Simulation summary

| Compound | System | Method | Isotropic hyperfine parameter A_iso of ¹⁴N [MHz] | Nitrogen-14 anisotropic hyperfine parameter (A∥ − a)/2 [MHz] | CQ(¹⁴N) [MHz] | Nuclear quadrupole coupling asymmetry η | Spin density integrated over the atom's Voronoi cell [electrons] | Integrated s spin density inside the atomic PAW sphere [electrons] |
|---|---|---|---|---|---|---|---|---|
| wurtzite AlN | complex of S at the N position and Li at the Al position, charge 0, spin 1/2, about Cs symmetry, nucleus: N with 4 Al at 1.89 to 1.90 Å, 2.87 Å from the atom with the most spin, mean of 2 alike | HSE06 | 4.04 | 2.81 | 0.25 | 0.33 | 0.049 | 0.002 |